First-principles data

Calculations on ordered Hf<sub>0.5</sub>Ti<sub>0.5</sub>O<sub>2</sub> (P2/c, #13) with DFT (r2SCAN) yield an electron mass (at 34° from a) of 1.9 m_e, an electron mass (at 34° from the normal to the ab plane) of 4.1 m_e and an electron mass (along b) of 6.0 m_e.
With r2SCAN+rVV10, we obtain for C<sub>7</sub>H<sub>8</sub>N<sub>2</sub>O<sub>4</sub>S (P-1, #2) an electron mass (along [1−10]) of 8.5 m_e and an electron mass (at 11° from [110]) of 14 m_e.
Calculations on RbCu2ZrCl8 (P-1) with r2SCAN+rVV10 yield an electron mass (at 4° from b) of 5.6 m_e and an electron mass (at 14° from [10−1]) of 36 m_e.
Calculations on Rb2KAg3Bi2 (R-3m) with r2SCAN+rVV10 yield an electron mass (in the ab plane) of 0.21 m_e and an electron mass (along c) of 3.3 m_e.
Calculations on SrPdP<sub>6</sub> (C2/m, #12) with DFT (r2SCAN) yield an electron mass (at 13° from the normal to the bc plane) of 0.12 m_e, an electron mass (along b) of 0.35 m_e and an electron mass (at 13° from c) of 0.59 m_e.
Calculations on Tl<sub>2</sub>TiBr<sub>5</sub>Cl (I4mm, #107) with r2SCAN+rVV10 yield an electron mass (in the ab plane) of 1.4 m_e and an electron mass (along c) of 4.3 m_e.
Calculations on AgBi2SbS5 (Cmc21) with r2SCAN+rVV10 yield an electron mass (along a) of 0.18 m_e, an electron mass (along c) of 0.36 m_e and an electron mass (along b) of 0.70 m_e.
Calculations on Cs<sub>3</sub>HIBr (P2<sub>1</sub>/m, #11) with r2SCAN+rVV10 yield an electron mass (along b) of 0.50 m_e, an electron mass (at 21° from [101]) of 0.65 m_e and an electron mass (at 4° from [10−1]) of 1.2 m_e.
With r2SCAN+rVV10, we obtain for Pb5S2Br6 (C2/m) an electron mass (along b) of 0.24 m_e, an electron mass (along a) of 0.59 m_e and an electron mass (normal to the ab plane) of 13 m_e.
With r2SCAN+rVV10, we obtain for SrAl<sub>2</sub>Te<sub>4</sub> (I422, #97) an electron mass (in the ab plane) of 0.33 m_e and an electron mass (along c) of 0.27 m_e.
Calculations on Sr<sub>4</sub>PbSe<sub>5</sub> (I4/m, #87) with r2SCAN+rVV10 yield an electron mass (along c) of 0.087 m_e.
Calculations on CdTaO<sub>3</sub>F (P2<sub>1</sub>/m, #11) with DFT (r2SCAN) yield an electron mass (at 3° from a) of 0.52 m_e, an electron mass (along b) of 0.58 m_e and an electron mass (at 3° from the normal to the ab plane) of 1.2 m_e.
Calculations on InHCl<sub>4</sub> (C2/c, #15) with r2SCAN+rVV10 yield an electron mass (at 5° from [101]) of 0.61 m_e, an electron mass (at 2° from [10−1]) of 0.95 m_e and an electron mass (along b) of 1.1 m_e.
Calculations on Rh(NH<sub>3</sub>)<sub>3</sub>Cl<sub>3</sub> (P2<sub>1</sub>/m, #11) with r2SCAN+rVV10 yield an electron mass (at 17° from the normal to the bc plane) of 1.5 m_e, an electron mass (along b) of 2.4 m_e and an electron mass (at 17° from c) of 6.6 m_e.
Calculations on LiBiBr<sub>4</sub> (C2/m, #12) with r2SCAN+rVV10 yield an electron mass (along b) of 0.24 m_e, an electron mass (at 8° from the normal to the ab plane) of 0.66 m_e and an electron mass (at 8° from a) of 1.5 m_e.
Calculations on CaPt<sub>4</sub>P<sub>6</sub> (C2/c, #15) with DFT (r2SCAN) yield an electron mass (along [101]) of 0.22 m_e, an electron mass (along b) of 0.42 m_e and an electron mass (at 18° from [10−1]) of 0.63 m_e.
With DFT (r2SCAN), we obtain for CsWO<sub>2</sub>F<sub>3</sub> (Imma, #74) an electron mass (along a) of 2.5 m_e, an electron mass (along b) of 2.6 m_e and an electron mass (along c) of 31 m_e.
Calculations on MgVO2 (R-3m) with r2SCAN+U yield an electron mass (in the ab plane) of 0.41 m_e and an electron mass (along c) of 0.41 m_e.
With r2SCAN+U, we obtain for Tl<sub>2</sub>Ni<sub>2</sub>TeO<sub>6</sub> (C2/m, #12) an electron mass (at 14° from the normal to the bc plane) of 0.52 m_e, an electron mass (along b) of 0.59 m_e and an electron mass (at 14° from c) of 0.93 m_e.
With r2SCAN+U, we obtain for CaNiGe<sub>2</sub>O<sub>6</sub> (P2<sub>1</sub>/c, #14) an electron mass (at 19° from the normal to the ab plane) of 0.38 m_e, an electron mass (along b) of 0.40 m_e and an electron mass (at 19° from a) of 0.41 m_e.
With DFT (r2SCAN), we obtain for Al<sub>9</sub>Si<sub>2</sub>O<sub>16</sub>(BO<sub>3</sub>) (Cm, #8) an electron mass (at 30° from [10−1]) of 0.45 m_e, an electron mass (along b) of 0.46 m_e and an electron mass (at 7° from [101]) of 0.48 m_e.
With DFT (r2SCAN), we obtain for Li<sub>2</sub>MgSnCl<sub>6</sub> (R3, #146) an electron mass (in the ab plane) of 0.94 m_e and an electron mass (along c) of 2.9 m_e.
With DFT (r2SCAN), we obtain for AgMgZnF<sub>6</sub> (C2/c, #15) an electron mass (at 20° from the normal to the ab plane) of 15 m_e and an electron mass (along b) of 19 m_e.
Calculations on C<sub>10</sub>H<sub>18</sub>O<sub>7</sub> (P2<sub>1</sub>, #4) with r2SCAN+rVV10 yield an electron mass (along b) of 4.5 m_e and an electron mass (along a) of 9.7 m_e.